{"compound": "amorphous In-Ga-Zn oxide (In:Ga:Zn = 1:3:2)", "system": "O atom (of a hydroxyl; neighbours Ga at 1.83 Å (which has 4 O), Zn at 1.92 Å (4 O); H at 0.981 Å; 0.98 Å from the defect) at interstitial H (charge +1; as a hydroxyl; nearest metals Ga at 2.4 Å, Zn at 2.6 Å, Ga at 2.7 Å, Ga at 2.9 Å and Zn at 3.0 Å), 1 eV broadening, energy scale calibrated to ZnO's measured peak", "method": "LAK with a full core hole on r²SCAN geometries", "remark": "not checked against measurements; a learned potential made the glass", "O K-edge σ_abs at peak 1 of 2 [Mb]": 1.52, "O K-edge XAS peak cross-section (peak 2 of 2) [Mb]": 0.43}
{"compound": "amorphous In-Ga-Zn oxide (In:Ga:Zn = 2:1:3)", "system": "O atom (neighbours Zn at 1.93 Å (which has 4 O), Zn at 1.93 Å (4 O), Zn at 1.93 Å (4 O)), defect-free, quenched sample 2, 1 eV broadening, energy scale calibrated to ZnO's measured peak", "method": "LAK with a full core hole on r²SCAN geometries", "remark": "not checked against measurements; a learned potential made the glass", "O K-edge σ_abs at peak 1 of 2 [Mb]": 1.12, "O K-edge XAS peak cross-section (peak 2 of 2) [Mb]": 0.39}
{"compound": "amorphous In-Ga oxide (In:Ga = 1:1)", "system": "O atom (neighbours In at 2.04 Å (which has 5 O), In at 2.10 Å (6 O), In at 2.11 Å (6 O)), defect-free, quenched sample 5, 1 eV broadening, energy scale calibrated to ZnO's measured peak", "method": "r²SCAN with a full core hole", "remark": "not checked against measurements; a learned potential made the glass", "O K-edge σ_abs at peak 1 of 3 [Mb]": 0.81, "O K-edge XAS peak cross-section (peak 2 of 3) [Mb]": 1.09, "O K-edge XANES peak cross-section (peak 3 of 3) [Mb]": 0.33}
{"compound": "a-GaZnO (Ga:Zn = 1:5)", "system": "O atom (neighbours Zn at 1.94 Å (which has 4 O), Zn at 1.97 Å (4 O), Zn at 1.98 Å (4 O), Zn at 2.05 Å (3 O); 2.85 Å from the defect) at an O vacancy (charge 0; the missing O was bonded to 4 Zn; nearest metals Zn at 1.3 Å, Zn at 1.7 Å, Zn at 1.8 Å, Zn at 2.9 Å and Zn at 3.5 Å), 1 eV broadening applied, energy calibrant: measured ZnO peak", "method": "r²SCAN with half a core hole", "remark": "not checked against measurements; a learned potential made the glass", "O K-edge σ_abs at peak 1 of 2 [Mb]": 1.19, "O K-edge XAS peak cross-section (peak 2 of 2) [Mb]": 0.69}
{"compound": "a-InGaO (In:Ga = 1:5)", "system": "O atom (neighbours Ga at 1.84 Å (which has 4 O), Ga at 1.85 Å (4 O), In at 2.19 Å (6 O)), defect-free, melt-quenched sample 8, broadened by 1 eV, energy scale aligned to the experimental peak of ZnO", "method": "r²SCAN with half a core hole", "remark": "not checked against measurements; a learned potential made the glass", "O K-edge σ_abs at peak 1 of 2 [Mb]": 1.11, "O K-edge XAS peak cross-section (peak 2 of 2) [Mb]": 1.07}
{"compound": "amorphous In-Ga-Zn-O (In:Ga:Zn = 3:2:1)", "system": "O atom (neighbours Ga at 1.85 Å (which has 4 O), Zn at 1.90 Å (4 O), In at 2.17 Å (6 O)), defect-free, melt-quenched sample 4, broadened by 1 eV, energy scale aligned to the experimental peak of ZnO", "method": "r²SCAN with a full core hole", "remark": "not checked against measurements; a learned potential made the glass", "O K-edge σ_abs at peak 1 of 2 [Mb]": 0.98, "O K-edge XAS peak cross-section (peak 2 of 2) [Mb]": 0.81}
{"compound": "low-density non-crystalline InGaZnO4 (mass density 4.75 g/cm³)", "system": "O atom (neighbours In at 2.00 Å (which has 5 O), In at 2.07 Å (6 O), In at 2.09 Å (5 O)), defect-free, melt-quenched sample 5, broadened by 1 eV, energy scale aligned to the experimental peak of ZnO", "method": "r²SCAN with a full core hole", "remark": "not checked against measurements; a learned potential made the glass", "O K-edge σ_abs at peak 1 of 3 [Mb]": 0.92, "O K-edge XAS peak cross-section (peak 2 of 3) [Mb]": 0.65, "O K-edge XANES peak cross-section (peak 3 of 3) [Mb]": 0.68}
{"compound": "a-InZnO (In:Zn = 2:1)", "system": "O atom (neighbours In at 2.14 Å (which has 5 O), In at 2.17 Å (6 O), In at 2.19 Å (5 O), In at 2.25 Å (5 O); 2.91 Å from the defect) at an O vacancy (charge +2; the missing O was bonded to 2 In and 2 Zn; nearest metals Zn at 2.0 Å, In at 2.2 Å, Zn at 2.3 Å, In at 2.4 Å and In at 3.6 Å), 1 eV broadening applied, energy calibrant: measured ZnO peak", "method": "r²SCAN with half a core hole", "remark": "not checked against measurements; a learned potential made the glass; includes a lasting rearrangement of the glass", "O K-edge σ_abs at peak 1 of 3 [Mb]": 1.16, "O K-edge XAS peak cross-section (peak 2 of 3) [Mb]": 0.83, "O K-edge XANES peak cross-section (peak 3 of 3) [Mb]": 0.76}
{"compound": "amorphous In-Ga-Zn-O (In:Ga:Zn = 2:3:1)", "system": "O atom (neighbours Ga at 1.86 Å (which has 4 O), Ga at 1.90 Å (4 O), Ga at 2.09 Å (5 O)), defect-free, melt-quenched sample 7, broadened by 1 eV, energy scale aligned to the experimental peak of ZnO", "method": "r²SCAN with half a core hole", "remark": "not checked against measurements; a learned potential made the glass", "O K-edge σ_abs at peak 1 of 3 [Mb]": 1.36, "O K-edge XAS peak cross-section (peak 2 of 3) [Mb]": 1.12, "O K-edge XANES peak cross-section (peak 3 of 3) [Mb]": 0.75}
{"compound": "a-InZnO (In:Zn = 1:5)", "system": "O atom (of a hydroxyl; neighbours Zn at 1.99 Å (which has 4 O), Zn at 2.04 Å (4 O), Zn at 2.07 Å (5 O); H at 0.999 Å; 1.0 Å from the defect) at interstitial H (charge +1; as a hydroxyl; nearest metals Zn at 2.3 Å, Zn at 2.4 Å, Zn at 2.6 Å, Zn at 2.7 Å and Zn at 2.8 Å), 1 eV broadening applied, energy calibrant: measured ZnO peak", "method": "LAK with a full core hole on r²SCAN geometries", "remark": "not checked against measurements; a learned potential made the glass; includes a lasting rearrangement of the glass", "O K-edge σ_abs at peak 1 of 4 [Mb]": 0.87, "O K-edge XAS peak cross-section (peak 2 of 4) [Mb]": 1.32, "O K-edge XANES peak cross-section (peak 3 of 4) [Mb]": 0.68, "cross section at the 4th of 4 maxima in the O K-edge XANES [Mb]": 0.46}
{"compound": "amorphous In-Ga oxide (In:Ga = 2:1)", "system": "O atom (neighbours In at 2.13 Å (which has 6 O), In at 2.13 Å (6 O), In at 2.14 Å (5 O), In at 2.45 Å (6 O)), defect-free, quenched sample 7, 1 eV broadening, energy scale calibrated to ZnO's measured peak", "method": "r²SCAN with a full core hole", "remark": "not checked against measurements; a learned potential made the glass", "O K-edge σ_abs at peak 1 of 3 [Mb]": 1.13, "O K-edge XAS peak cross-section (peak 2 of 3) [Mb]": 0.71, "O K-edge XANES peak cross-section (peak 3 of 3) [Mb]": 0.79}
{"compound": "amorphous Ga-Zn oxide (Ga:Zn = 1:2)", "system": "O atom (neighbours Ga at 1.82 Å (which has 4 O), Zn at 1.91 Å (4 O), Zn at 1.97 Å (4 O)), defect-free, quenched sample 6, 1 eV broadening, energy scale calibrated to ZnO's measured peak", "method": "LAK with a full core hole on r²SCAN geometries", "remark": "not checked against measurements; a learned potential made the glass", "O K-edge σ_abs at peak 1 of 2 [Mb]": 1.10, "O K-edge XAS peak cross-section (peak 2 of 2) [Mb]": 0.44}
{"compound": "amorphous In-Zn oxide (In:Zn = 1:2)", "system": "O atom (neighbours Zn at 1.92 Å (which has 4 O), Zn at 1.94 Å (4 O), In at 2.15 Å (6 O)), defect-free, quenched sample 7, 1 eV broadening, energy scale calibrated to ZnO's measured peak", "method": "LAK with a full core hole on r²SCAN geometries", "remark": "not checked against measurements; a learned potential made the glass", "O K-edge σ_abs at peak 1 of 3 [Mb]": 1.01, "O K-edge XAS peak cross-section (peak 2 of 3) [Mb]": 0.65, "O K-edge XANES peak cross-section (peak 3 of 3) [Mb]": 0.43}
{"compound": "a-InGaO (In:Ga = 3:1)", "system": "O atom (neighbours Ga at 1.87 Å (which has 5 O), Ga at 1.92 Å (4 O), In at 2.33 Å (6 O), In at 2.45 Å (6 O); 1.84 Å from the defect) at an O vacancy (charge +2; the missing O was bonded to 3 In and 1 Ga; nearest metals In at 2.1 Å, Ga at 2.4 Å, In at 2.5 Å, In at 2.7 Å and Ga at 3.3 Å), 1 eV broadening applied, energy calibrant: measured ZnO peak", "method": "LAK with a full core hole on r²SCAN geometries", "remark": "not checked against measurements; a learned potential made the glass", "O K-edge σ_abs at peak 1 of 3 [Mb]": 1.13, "O K-edge XAS peak cross-section (peak 2 of 3) [Mb]": 0.60, "O K-edge XANES peak cross-section (peak 3 of 3) [Mb]": 0.81}
{"compound": "amorphous In-Ga-Zn oxide (In:Ga:Zn = 1:4:1)", "system": "O atom (neighbours Ga at 1.81 Å (which has 4 O), Ga at 1.92 Å (6 O), Ga at 1.94 Å (5 O)), defect-free, quenched sample 4, 1 eV broadening, energy scale calibrated to ZnO's measured peak", "method": "r²SCAN with a full core hole", "remark": "not checked against measurements; a learned potential made the glass", "O K-edge σ_abs at peak 1 of 3 [Mb]": 1.49, "O K-edge XAS peak cross-section (peak 2 of 3) [Mb]": 0.70, "O K-edge XANES peak cross-section (peak 3 of 3) [Mb]": 0.67}
{"compound": "amorphous In-Ga oxide (In:Ga = 1:2)", "system": "O atom (neighbours Ga at 1.83 Å (which has 5 O), Ga at 1.93 Å (5 O), In at 2.16 Å (6 O)), defect-free, quenched sample 6, 1 eV broadening, energy scale calibrated to ZnO's measured peak", "method": "r²SCAN with half a core hole", "remark": "not checked against measurements; a learned potential made the glass", "O K-edge σ_abs at peak 1 of 3 [Mb]": 1.11, "O K-edge XAS peak cross-section (peak 2 of 3) [Mb]": 1.03, "O K-edge XANES peak cross-section (peak 3 of 3) [Mb]": 0.52}
{"compound": "amorphous In-Ga-Zn-O (In:Ga:Zn = 4:1:1)", "system": "O atom (of a hydroxyl; neighbours In at 2.09 Å (which has 6 O), In at 2.19 Å (5 O); H at 0.976 Å; 0.98 Å from the defect) at interstitial H (charge +1; as a hydroxyl; nearest metals Zn at 2.5 Å, In at 2.6 Å, In at 2.6 Å, In at 3.3 Å and Zn at 3.4 Å), 1 eV broadening applied, energy calibrant: measured ZnO peak", "method": "r²SCAN with half a core hole", "remark": "not checked against measurements; a learned potential made the glass", "O K-edge σ_abs at peak 1 of 2 [Mb]": 0.84, "O K-edge XAS peak cross-section (peak 2 of 2) [Mb]": 1.43}
{"compound": "amorphous In-Ga-Zn-O (In:Ga:Zn = 10:1:1)", "system": "O atom (neighbours Ga at 1.85 Å (which has 4 O), In at 2.15 Å (6 O), In at 2.17 Å (5 O), In at 2.31 Å (6 O)), defect-free, melt-quenched sample 5, broadened by 1 eV, energy scale aligned to the experimental peak of ZnO", "method": "r²SCAN with half a core hole", "remark": "not checked against measurements; a learned potential made the glass", "O K-edge σ_abs at peak 1 of 3 [Mb]": 1.36, "O K-edge XAS peak cross-section (peak 2 of 3) [Mb]": 0.79, "O K-edge XANES peak cross-section (peak 3 of 3) [Mb]": 0.92}
{"compound": "amorphous Ga-Zn oxide (Ga:Zn = 1:1)", "system": "O atom (neighbours Ga at 1.90 Å (which has 4 O), Zn at 2.01 Å (4 O), Zn at 2.06 Å (4 O), Zn at 2.12 Å (4 O)), defect-free, quenched sample 8, 1 eV broadening, energy scale calibrated to ZnO's measured peak", "method": "r²SCAN with a full core hole", "remark": "not checked against measurements; a learned potential made the glass", "O K-edge σ_abs at peak 1 of 2 [Mb]": 1.64, "O K-edge XAS peak cross-section (peak 2 of 2) [Mb]": 0.78}
{"compound": "amorphous In-Ga-Zn-O (In:Ga:Zn = 1:1:4)", "system": "O atom (neighbours Ga at 1.96 Å (which has 4 O), Zn at 1.97 Å (4 O), Zn at 2.14 Å (4 O), Zn at 2.14 Å (4 O); 1.78 Å from the defect) at an O vacancy (charge +2; the missing O was bonded to 1 Ga and 3 Zn; nearest metals Ga at 1.8 Å, Zn at 2.0 Å, Zn at 2.3 Å, Zn at 2.5 Å and Ga at 2.9 Å), 1 eV broadening applied, energy calibrant: measured ZnO peak", "method": "r²SCAN with half a core hole", "remark": "not checked against measurements; a learned potential made the glass", "O K-edge σ_abs at peak 1 of 3 [Mb]": 1.26, "O K-edge XAS peak cross-section (peak 2 of 3) [Mb]": 0.95, "O K-edge XANES peak cross-section (peak 3 of 3) [Mb]": 0.80}
{"compound": "a-GaZnO (Ga:Zn = 2:1)", "system": "O atom (neighbours Ga at 1.90 Å (which has 4 O), Ga at 1.91 Å (4 O), Ga at 1.92 Å (4 O)), defect-free, melt-quenched sample 7, broadened by 1 eV, energy scale aligned to the experimental peak of ZnO", "method": "r²SCAN with half a core hole", "remark": "not checked against measurements; a learned potential made the glass", "O K-edge σ_abs at peak 1 of 2 [Mb]": 1.45, "O K-edge XAS peak cross-section (peak 2 of 2) [Mb]": 1.30}
{"compound": "amorphous Ga2O3", "system": "O atom (neighbours Ga at 1.82 Å (which has 4 O), Ga at 1.84 Å (5 O), Ga at 2.34 Å (4 O); 2.8 Å from the defect) at an O vacancy (charge 0; the missing O was bonded to 3 Ga; nearest metals Ga at 1.7 Å, Ga at 1.7 Å, Ga at 2.1 Å, Ga at 3.1 Å and Ga at 3.2 Å), 1 eV broadening, energy scale calibrated to ZnO's measured peak", "method": "r²SCAN with a full core hole", "remark": "not checked against measurements; a learned potential made the glass", "O K-edge σ_abs at peak 1 of 3 [Mb]": 1.16, "O K-edge XAS peak cross-section (peak 2 of 3) [Mb]": 0.99, "O K-edge XANES peak cross-section (peak 3 of 3) [Mb]": 0.65}
{"compound": "amorphous In-Ga-Zn oxide (In:Ga:Zn = 5:1:6)", "system": "O atom (neighbours Zn at 2.02 Å (which has 4 O), Ga at 2.07 Å (5 O), Zn at 2.10 Å (4 O), In at 2.21 Å (5 O); 3.83 Å from the defect) at an O vacancy (charge +2; the missing O was bonded to 4 Zn; nearest metals Zn at 2.0 Å, Zn at 2.1 Å, Zn at 2.1 Å, Zn at 2.3 Å and Ga at 3.3 Å), 1 eV broadening, energy scale calibrated to ZnO's measured peak", "method": "r²SCAN with a full core hole", "remark": "not checked against measurements; a learned potential made the glass", "O K-edge σ_abs at peak 1 of 4 [Mb]": 0.67, "O K-edge XAS peak cross-section (peak 2 of 4) [Mb]": 0.83, "O K-edge XANES peak cross-section (peak 3 of 4) [Mb]": 0.73, "cross section at the 4th of 4 maxima in the O K-edge XANES [Mb]": 0.74}
{"compound": "amorphous In-Ga-Zn-O (In:Ga:Zn = 4:2:3)", "system": "O atom (neighbours Ga at 1.82 Å (which has 4 O), In at 2.06 Å (5 O), Zn at 2.11 Å (5 O)), defect-free, melt-quenched sample 6, broadened by 1 eV, energy scale aligned to the experimental peak of ZnO", "method": "LAK with a full core hole on r²SCAN geometries", "remark": "not checked against measurements; a learned potential made the glass", "O K-edge σ_abs at peak 1 of 4 [Mb]": 0.82, "O K-edge XAS peak cross-section (peak 2 of 4) [Mb]": 0.78, "O K-edge XANES peak cross-section (peak 3 of 4) [Mb]": 0.75, "cross section at the 4th of 4 maxima in the O K-edge XANES [Mb]": 0.45}
{"compound": "amorphous In-Ga-Zn oxide (In:Ga:Zn = 3:1:1)", "system": "O atom (neighbours In at 2.09 Å (which has 6 O), In at 2.12 Å (6 O), In at 2.15 Å (6 O)), defect-free, quenched sample 5, 1 eV broadening, energy scale calibrated to ZnO's measured peak", "method": "r²SCAN with half a core hole", "remark": "not checked against measurements; a learned potential made the glass", "O K-edge σ_abs at peak 1 of 2 [Mb]": 1.13, "O K-edge XAS peak cross-section (peak 2 of 2) [Mb]": 1.07}
{"compound": "amorphous In-Ga-Zn-O (In:Ga:Zn = 5:1:3)", "system": "O atom (neighbours Ga at 1.79 Å (which has 4 O), Zn at 1.92 Å (5 O), In at 2.20 Å (6 O)), defect-free, melt-quenched sample 5, broadened by 1 eV, energy scale aligned to the experimental peak of ZnO", "method": "LAK with a full core hole on r²SCAN geometries", "remark": "not checked against measurements; a learned potential made the glass", "O K-edge σ_abs at peak 1 of 3 [Mb]": 1.09, "O K-edge XAS peak cross-section (peak 2 of 3) [Mb]": 0.68, "O K-edge XANES peak cross-section (peak 3 of 3) [Mb]": 0.41}
{"compound": "amorphous In-Ga-Zn-O (In:Ga:Zn = 1:2:1)", "system": "O atom (neighbours Ga at 1.90 Å (which has 5 O), Ga at 1.92 Å (4 O), Zn at 2.08 Å (4 O), Zn at 2.31 Å (4 O)), quenched sample #8, defects: none, rearranged to lower energy, broadening: 1 eV, energy calibration: measured ZnO peak", "method": "LAK with a full core hole on r²SCAN geometries", "remark": "not checked against measurements; a learned potential made the glass", "O K-edge σ_abs at peak 1 of 2 [Mb]": 1.19, "O K-edge XAS peak cross-section (peak 2 of 2) [Mb]": 1.10}
{"compound": "amorphous In-Ga-Zn-O (In:Ga:Zn = 2:1:1)", "system": "O atom (neighbours Ga at 1.81 Å (which has 4 O), In at 2.11 Å (5 O), In at 2.13 Å (5 O)), defect-free, melt-quenched sample 5, broadened by 1 eV, energy scale aligned to the experimental peak of ZnO", "method": "r²SCAN with half a core hole", "remark": "not checked against measurements; a learned potential made the glass", "O K-edge σ_abs at peak 1 of 3 [Mb]": 0.81, "O K-edge XAS peak cross-section (peak 2 of 3) [Mb]": 1.16, "O K-edge XANES peak cross-section (peak 3 of 3) [Mb]": 1.20}
{"compound": "amorphous In-Ga-Zn-O (In:Ga:Zn = 3:1:2)", "system": "O atom (neighbours Ga at 1.83 Å (which has 4 O), Zn at 1.97 Å (4 O), In at 2.05 Å (5 O), Zn at 2.42 Å (6 O)), defect-free, melt-quenched sample 6, broadened by 1 eV, energy scale aligned to the experimental peak of ZnO", "method": "r²SCAN with a full core hole", "remark": "not checked against measurements; a learned potential made the glass", "O K-edge σ_abs at peak 1 of 2 [Mb]": 1.15, "O K-edge XAS peak cross-section (peak 2 of 2) [Mb]": 0.64}